Computed values

HfTiN<sub>2</sub>O (I4mm) by PBEsol => G<sub>VRH</sub> 43.27 GPa, VRH Young's modulus 119.7 GPa, elastic stiffness constant C<sub>11</sub> 209.9 GPa, elastic stiffness constant C<sub>12</sub> 159.2 GPa, elastic stiffness constant C<sub>13</sub> 131.9 GPa
MoRuNi<sub>2</sub> (Pmm2) by MACE-MPA-0 (machine-learned potential) => G<sub>VRH</sub> 74.36 GPa, VRH Young's modulus 201.4 GPa, ν (Hill average) 0.354, isotropic aggregate V<sub>P</sub> 5.670 km/s, v<sub>t</sub> (polycrystal) 2.695 km/s, θ<sub>D</sub>^el 386.4 K
Mo<sub>2</sub>BP (P6<sub>3</sub>/mmc) by PET-OMAD-S (machine-learned potential) => G<sub>VRH</sub> 91.40 GPa, VRH Young's modulus 241.6 GPa, elastic stiffness constant C<sub>11</sub> 292.7 GPa, elastic stiffness constant C<sub>12</sub> 149.7 GPa, elastic stiffness constant C<sub>13</sub> 214.9 GPa, elastic stiffness constant C<sub>33</sub> 329.9 GPa
CsNaLiAs (R3m) by PBEsol => G<sub>VRH</sub> 6.70 GPa, VRH Young's modulus 17.41 GPa, elastic stiffness constant C<sub>11</sub> 39.04 GPa, elastic stiffness constant C<sub>12</sub> 8.15 GPa, elastic stiffness constant C<sub>13</sub> 5.52 GPa, elastic stiffness constant C<sub>33</sub> 20.28 GPa
Sc<sub>2</sub>SnC (R-3m) by SevenNet-0 (machine-learned potential) => G<sub>VRH</sub> 34.38 GPa, VRH Young's modulus 91.07 GPa, elastic stiffness constant C<sub>11</sub> 132.3 GPa, elastic stiffness constant C<sub>12</sub> 57.39 GPa, elastic stiffness constant C<sub>13</sub> 60.24 GPa, elastic stiffness constant C<sub>33</sub> 162.2 GPa
Zr<sub>5</sub>In (Cmmm) by PBEsol => G<sub>VRH</sub> 35.37 GPa, VRH Young's modulus 95.09 GPa, ν (Hill average) 0.344, isotropic aggregate V<sub>P</sub> 4.539 km/s, v<sub>t</sub> (polycrystal) 2.212 km/s, θ<sub>D</sub>^el 264.6 K
AuInTe2 (I-42d) by PBEsol => G<sub>VRH</sub> 15.93 GPa, VRH Young's modulus 43.23 GPa, elastic stiffness constant C<sub>11</sub> 63.02 GPa, elastic stiffness constant C<sub>12</sub> 43.98 GPa, elastic stiffness constant C<sub>13</sub> 44.16 GPa, elastic stiffness constant C<sub>33</sub> 62.59 GPa
ScSb3Se4Te2 (Pm) by rVV10 => G<sub>VRH</sub> 19.58 GPa, VRH Young's modulus 49.67 GPa, ν (Hill average) 0.268, reciprocal of the direction-averaged inverse hole effective mass 0.191 m_0
K4SeTe (R-3m) by PBEsol => G<sub>VRH</sub> 7.60 GPa, VRH Young's modulus 19.63 GPa, elastic stiffness constant C<sub>11</sub> 25.14 GPa, elastic stiffness constant C<sub>12</sub> 10.72 GPa, elastic stiffness constant C<sub>13</sub> 10.91 GPa, elastic stiffness constant C<sub>33</sub> 25.69 GPa
Li2CaI4 (C2/m) by PET-OMat-S (machine-learned potential) => G<sub>VRH</sub> 5.41 GPa, VRH Young's modulus 13.90 GPa, ν (Hill average) 0.284, isotropic aggregate V<sub>P</sub> 2.260 km/s, v<sub>t</sub> (polycrystal) 1.241 km/s, θ<sub>D</sub>^el 122.6 K
Sr2CN2BrI (Cm) by PET-MAD-S 1.6 (machine-learned potential) => G<sub>VRH</sub> 13.41 GPa, VRH Young's modulus 34.63 GPa, ν (Hill average) 0.291, isotropic aggregate V<sub>P</sub> 3.409 km/s, v<sub>t</sub> (polycrystal) 1.851 km/s, θ<sub>D</sub>^el 208.7 K
KHCl<sub>2</sub> (I4/mcm) by PBEsol => G<sub>VRH</sub> 8.71 GPa, VRH Young's modulus 22.11 GPa, elastic stiffness constant C<sub>11</sub> 31.10 GPa, elastic stiffness constant C<sub>12</sub> 15.73 GPa, elastic stiffness constant C<sub>13</sub> 8.21 GPa
InAl<sub>2</sub>Sb<sub>3</sub> (Pmn2<sub>1</sub>) by PET-OMAD-S (machine-learned potential) => G<sub>VRH</sub> 24.60 GPa, VRH Young's modulus 63.07 GPa, ν (Hill average) 0.282, theoretical Vickers hardness (H<sub>v</sub>, empirical model) 3.715 GPa, isotropic aggregate V<sub>P</sub> 4.108 km/s, v<sub>t</sub> (polycrystal) 2.264 km/s
Cd<sub>2</sub>Be<sub>3</sub>STe<sub>4</sub> (R3m) by PET-MAD-S 1.6+D3(BJ) (machine-learned potential) => G<sub>VRH</sub> 25.68 GPa, VRH Young's modulus 66.28 GPa, elastic stiffness constant C<sub>11</sub> 87.63 GPa, elastic stiffness constant C<sub>12</sub> 31.05 GPa, elastic stiffness constant C<sub>13</sub> 31.28 GPa, elastic stiffness constant C<sub>33</sub> 115.2 GPa
La<sub>5</sub>YO<sub>9</sub> (P3m1) by PET-OMAD-S+D3(BJ) (machine-learned potential) (remark: doubtful: it relaxed to a cell whose proportions differ from the given one's by over 8%) => G<sub>VRH</sub> 87.91 GPa, VRH Young's modulus 224.0 GPa, elastic stiffness constant C<sub>11</sub> 368.3 GPa, elastic stiffness constant C<sub>12</sub> 118.8 GPa, elastic stiffness constant C<sub>13</sub> 120.0 GPa, elastic stiffness constant C<sub>33</sub> 161.3 GPa
MgYCuZn (F-43m) by PET-MAD-S 1.6 (machine-learned potential) => G<sub>VRH</sub> 28.06 GPa, VRH Young's modulus 73.30 GPa, elastic stiffness constant C<sub>11</sub> 89.69 GPa, elastic stiffness constant C<sub>12</sub> 49.55 GPa, elastic stiffness constant C<sub>44</sub> 35.13 GPa, ν (Hill average) 0.306